Computed values

Crystal	Symmetry	Case	Functional	Principal ¹⁷O hyperfine value (smallest in size) [MHz]	Principal ¹⁷O hyperfine value (middle in size) [MHz]	Principal ¹⁷O hyperfine value (largest in size) [MHz]	Core-polarization part of the isotropic ¹⁷O hyperfine coupling [MHz]
ordered Hf0.5Zr0.5O2	Pc, no. 7	gallium–vacancy defect pair (Ga_Hf–V_O), polar orthorhombic phase, Hf and Zr in alternate (001) planes, charge +2, spin 1/2, on the O site with 2 Hf and 1 Zr at a mean 2.11 Å, about C1 symmetry, nucleus: O with 2 Hf at 2.01 to 2.21 Å and 1 Zr at 2.15 Å, 2.7 Å from the atom with the most spin	HSE06	0.67	0.77	-19.3	5.45